Calculated properties

CdZr(AsO₄)₂ [I-4m2, #119] | HSE06 with spin-orbit coupling | CBM spin splitting (HSE06): 0.000 meV | bandgap calculated using HSE06 with SOC: 5.29 eV | VB-edge spin splitting Δv from HSE06: 1 meV | Rashba spin-orbit coupling parameter at the bottom of the conduction band in HSE06: 0.01 eV Å | Rashba spin-orbit coupling parameter at the top of the valence band in HSE06: 0.04 eV Å | HSE06 lowest direct band gap minus fundamental band gap, both including spin–orbit coupling: 0.27 eV
BaIr₂P₂ [P3₁21, #152] | HSE06 with spin-orbit coupling | CBM spin splitting (HSE06): 143 meV | bandgap calculated using HSE06 with SOC: 0.35 eV | VB-edge spin splitting Δv from HSE06: 83 meV | HSE06 lowest direct band gap minus fundamental band gap, both including spin–orbit coupling: 0.10 eV | valley splitting at the valence band maximum (HSE06): 83 meV
HgW₂AsS₃ [P-6m2, #187] | HSE06 with spin-orbit coupling | CBM spin splitting (HSE06): 39 meV | bandgap calculated using HSE06 with SOC: 0.86 eV | VB-edge spin splitting Δv from HSE06: 495 meV | HSE06 lowest direct band gap minus fundamental band gap, both including spin–orbit coupling: 0.00 eV | valley splitting at the valence band maximum (HSE06): 495 meV
AuSbTe [C2/c, #15] | HSE06 with spin-orbit coupling | CBM spin splitting (HSE06): 0.000 meV | bandgap calculated using HSE06 with SOC: 0.46 eV | VB-edge spin splitting Δv from HSE06: 0.000 meV | Rashba spin-orbit coupling parameter at the bottom of the conduction band in HSE06: 0.00 eV Å | Rashba spin-orbit coupling parameter at the top of the valence band in HSE06: 0.00 eV Å | HSE06 lowest direct band gap minus fundamental band gap, both including spin–orbit coupling: 0.37 eV
CsAgPbF6 [P312] | HSE06 with spin-orbit coupling | CBM spin splitting (HSE06): 0.000 meV | bandgap calculated using HSE06 with SOC: 2.99 eV | VB-edge spin splitting Δv from HSE06: 8 meV | Rashba spin-orbit coupling parameter at the bottom of the conduction band in HSE06: 0.00 eV Å | HSE06 lowest direct band gap minus fundamental band gap, both including spin–orbit coupling: 0.01 eV | valley splitting at the valence band maximum (HSE06): 8 meV
CsBiO₂ [C2/c, #15] | HSE06 with spin-orbit coupling | CBM spin splitting (HSE06): 0.000 meV | bandgap calculated using HSE06 with SOC: 3.35 eV | VB-edge spin splitting Δv from HSE06: 0.000 meV | Rashba spin-orbit coupling parameter at the bottom of the conduction band in HSE06: 0.00 eV Å | Rashba spin-orbit coupling parameter at the top of the valence band in HSE06: 0.00 eV Å | HSE06 lowest direct band gap minus fundamental band gap, both including spin–orbit coupling: 0.02 eV
Aurivillius-phase strontium bismuth tantalate [Cmc2₁, #36] | HSE06 with spin-orbit coupling | CBM spin splitting (HSE06): 6 meV | Rashba spin-orbit coupling parameter at the bottom of the conduction band in HSE06: 0.27 eV Å | fraction of the CBM spin texture along a single axis (HSE06): 100 % | overall single-axis fraction of the CBM spin texture (HSE06): 100 %
TlGe₃TeI₅ [P2₁/m, #11] | HSE06 with spin-orbit coupling | CBM spin splitting (HSE06): 0.000 meV | bandgap calculated using HSE06 with SOC: 1.93 eV | VB-edge spin splitting Δv from HSE06: 0.000 meV | Rashba spin-orbit coupling parameter at the bottom of the conduction band in HSE06: 0.00 eV Å | Rashba spin-orbit coupling parameter at the top of the valence band in HSE06: 0.00 eV Å | HSE06 lowest direct band gap minus fundamental band gap, both including spin–orbit coupling: 0.00 eV